Q: What does LDA give for a bilayer of SnSSe (Se-Sn-S from the bottom) on GaSe sliding from AbbA BcA to AbbA CaB stacking (sites lettered from the bottom, anions in capitals, strained to a common lattice) (remark: not checked against measurements)?
A: The peak interlayer shear stress (out of AbbA BcA stacking) is 330 MPa.

Task: estimate the LDA result for a bilayer of GaSe-type GaInS2 (S-Ga-In-S from the bottom) on GaSe sliding from AbbA BccB to AbbA CaaC stacking (sites lettered from the bottom, anions in capitals, strained to a common lattice) (remark: not checked against measurements).
Answer: peak interlayer shear stress (out of AbbA BccB stacking) 345 MPa

Task: estimate the optB86b-vdW result for a 0°-aligned BN bilayer undergoing interlayer slip from Ab-Bc to Ab-Ca stacking (under a vertical pressure of 0.5 GPa, sites lettered from the bottom, anions in capitals) (remark: not checked against measurements).
Answer: peak interlayer shear stress 319 MPa

Q: What does LDA give for a PtSSe (Se-Pt-S from the bottom) on SnS2 bilayer sliding from AbC AbC to AbC BcA stacking (sites lettered from the bottom, anions in capitals, strained to a common lattice) (remark: not checked against measurements)?
A: The peak interlayer shear stress (out of AbC BcA stacking) is 574 MPa.

Task: estimate the LDA result for a bilayer of PtSSe (S-Pt-Se from the bottom) sliding from AbC AbC to AbC BcA stacking (sites lettered from the bottom, anions in capitals) (remark: not checked against measurements).
Answer: peak interlayer shear stress (out of AbC AbC stacking) 2246 MPa

Task: estimate the LDA result for a parallel bilayer of GaSe-type AlSe on GaSe sliding from AbbA BccB to AbbA CaaC stacking (sites lettered from the bottom, anions in capitals, strained to a common lattice) (remark: not checked against measurements).
Answer: peak interlayer shear stress (out of AbbA CaaC stacking) 275 MPa

Q: What does r2SCAN+rVV10 give for an antiparallel bilayer of CdI2-type ZnBr2 on ZrS2 sliding from AbC AcB to AbC BaC stacking (sites lettered from the bottom, anions in capitals, strained to a common lattice) (remark: not checked against measurements; the shear stress is rough)?
A: The peak interlayer shear stress (out of AbC AcB stacking) is 297 MPa.

Task: estimate the LDA result for an antiparallel CdCl2-on-HfSe2 bilayer along the AbC AcB → AbC BaC sliding path (sites lettered from the bottom, anions in capitals, strained to a common lattice) (remark: not checked against measurements).
Answer: peak interlayer shear stress (out of AbC AcB stacking) 323 MPa